DFT results

According to DFT (LDA), the (0001) surface of NbCo2Ni (R-3m) (18.5 Å film) has a theoretical E_gap of 0.00 eV. According to HISS, the (100) Al₃AsSb₂ surface (I4̄m2) (film thickness 10.6 Å) has a theoretical E_gap of 1.28 eV.